DFT results

[r2SCAN+rVV10] ZnSb2Te in R3m: shear modulus of elasticity = 19.1 GPa, elastic modulus = 48.5 GPa, Poisson's coefficient ν = 0.27, density = 5.82 g/cm^3, B = 33.3 GPa, universal anisotropic index = 0.44
[r2SCAN] In3Pt4Mg in I4/mmm: shear modulus of elasticity = 36.8 GPa, elastic modulus = 102 GPa, Poisson's coefficient ν = 0.39, density = 13.9 g/cm^3, B = 154 GPa, universal anisotropic index = 5.6
[r2SCAN] InMn8Nb3 in Cm: shear modulus of elasticity = 80.4 GPa, elastic modulus = 185 GPa, Poisson's coefficient ν = 0.15, density = 7.68 g/cm^3, B = 87.4 GPa, universal anisotropic index = 0.13
[r2SCAN] Al16Pd9Sr2 in Immm: shear modulus of elasticity = 51.9 GPa, elastic modulus = 135 GPa, Poisson's coefficient ν = 0.30, density = 5.67 g/cm^3, B = 108 GPa, universal anisotropic index = 0.23
[r2SCAN] Rh4CaGe2 in P42/mnm: shear modulus of elasticity = 61.0 GPa, elastic modulus = 163 GPa, Poisson's coefficient ν = 0.34, density = 8.72 g/cm^3, B = 165 GPa, universal anisotropic index = 1.1
[r2SCAN+U] Rb2Mn3O4 in C2/c: shear modulus of elasticity = 25.0 GPa, elastic modulus = 64.5 GPa, Poisson's coefficient ν = 0.29, density = 4.47 g/cm^3, B = 51.1 GPa, universal anisotropic index = 0.31
[r2SCAN] Rh2ZnIn5 in P42/m: shear modulus of elasticity = 44.0 GPa, elastic modulus = 114 GPa, Poisson's coefficient ν = 0.29, density = 8.18 g/cm^3, B = 91.8 GPa, universal anisotropic index = 0.46
[r2SCAN] Pd6ZrLa in P4/mmm: shear modulus of elasticity = 62.9 GPa, elastic modulus = 165 GPa, Poisson's coefficient ν = 0.31, density = 10.5 g/cm^3, B = 145 GPa, universal anisotropic index = 0.06